{"formula": "TMS-functionalized α-cristobalite SiO2(101) with 2.4 O-TMS and 2.4 OH per nm²", "case": "C atom (in C6H10; bonded to 2 C, and to Si of the surface) of reacted 3-hexyne (turned into C7H13 (with CH3 from the slab, on Si)), surface coverage 0.61 nm⁻²", "xc": "r2SCAN on r2SCAN+rVV10 geometries", "remark": "one of several forms of this termination; other products may be lower", "Bader charge of C (ground state) [e]": -0.67, "Bader charge of C (with the core hole, counting its charge) [e]": -1.46, "adsorbate's gain of Bader electrons with the core hole (which overstates the charge transfer)": 0.42}